crystal; symmetry; system; method; remark; result
monoclinic ordered Mg0.25Hg0.25Zn0.5Se0.25S0.75; Cm; -; r2SCAN; -; mean electron mass 0.17 electron masses
orthorhombic rhodium zinc boride (Rh2ZnB); Cmcm; (110) surface, 5.6 Å thick film; HSE06; -; density of states within about 0.2 eV of the Fermi level 0.298 states/eV per atom
hexagonal barium manganese nitride (Ba3MnN3); P63/m; (0001) surface, 13.6 Å thick film; r2SCAN; -; "mean distance to the nearest neighbour 2.162 Å; distance between the film's outermost nuclei 11.03 Å; shortest distance between two atoms 1.666 Å"
cubic perovskite BaNbO3; -; substitutional Cs on the Ba site, on 1 of 8 sublattice sites; r2SCAN; -; density of states within about 0.4 eV of the Fermi level 0.270 states/eV per atom
cubic ZrAgZn2 intermetallic; Fm-3m; (110) surface, 11.3 Å thick film; rev-vdW-DF2; -; density of states within about 0.2 eV of the Fermi level 0.586 states/eV per atom
tetragonal platinum nickel phosphide (Pt5NiP); P4/mmm; -; PBEsol+DMFT; not the ground state; "largest lasting moment of a d shell in the paramagnet 0.570 μB; largest instantaneous moment of a d shell 1.070 μB"
monoclinic Cs2ZnSnTeSe3; Cm; -; HSE06; -; calculated band gap 2.4 eV
monoclinic iron aluminum gallium boride (Fe6AlGa2B6); C2/m; -; MACE-MPA-0 (machine-learned potential); -; bulk modulus 192 GPa
LaRh2PtB; P4/mmm; neutral N interstitial, 30-atom cell; r2SCAN+SOC; -; density of states within about 0.4 eV of the Fermi level 0.273 states/eV per atom
rhombohedral SrMgPd2 intermetallic; R-3m; (10-10) surface, 7.8 Å thick film; LDA; -; work function 2.9 eV
orthorhombic Y5Ir2Ga intermetallic; Fmmm; substitutional Hf on the Y site (3-fold site), on 1 of 20 sublattice sites; PBEsol; -; density of states within about 0.4 eV of the Fermi level 0.928 states/eV per atom
triclinic indium aluminum arsenide (In5AlAs6); P-1; neutral Al self-interstitial, simulation box of 36 atoms; rev-vdW-DF2; -; density of states within about 0.4 eV of the Fermi level 0.422 states/eV per atom